Computed values

Q: What does HSE06 give for CuCoS2 (R-3m)?
A: The electron band mass is 0.49 m_0.

Task: estimate the HLE16 result for CuAg3Cd2I8 (C2).
Answer: electron band mass 0.60 m_0

Q: What does HISS give for HgP2 (Pna2_1)?
A: The electron band mass is 0.55 m_0.

Task: estimate the r2SCAN result for InGa3Al2P3Sb2As (P1).
Answer: electron band mass 0.19 m_0

Task: estimate the rev-vdW-DF2 result for Bi4Se3SCl4 (Pm).
Answer: electron band mass 0.35 m_0

Q: What does PBEsol+D3(BJ) give for Ga6Se5S (Cm)?
A: The electron band mass is 0.13 m_0.

Task: estimate the GLLB-SC result for GaB2N3 (Amm2).
Answer: electron band mass 0.64 m_0

Q: What does rev-vdW-DF2 give for LiTaRuSi (F-43m)?
A: The electron band mass is 0.34 m_0.

Q: What does vdW-DF-cx give for YWN3 (C2/m)?
A: The electron band mass is 0.40 m_0.

Task: estimate the PBEsol result for Hg2Zn5Cd3S2Te8 (P1).
Answer: electron band mass 0.06 m_0

Q: What does r2SCAN+D3(BJ) give for Sn4PtS5Se5 (Cm)?
A: The electron band mass is 0.41 m_0.

Task: estimate the PBEsol result for Ga5PAs4 (I-4m2).
Answer: electron band mass 0.04 m_0

Task: estimate the HSE12+SOC result for HgB2C8N8 (P-3m1).
Answer: electron band mass 1.35 m_0

Task: estimate the r2SCAN+D3(BJ) result for ZrSSe (P2/m).
Answer: electron band mass 0.50 m_0

Task: estimate the r2SCAN+D3(BJ) result for La3LuO4Bi4S8 (I4mm).
Answer: electron band mass 0.23 m_0

Task: estimate the WC result for Zn5TeS2Se2 (P1).
Answer: electron band mass 0.11 m_0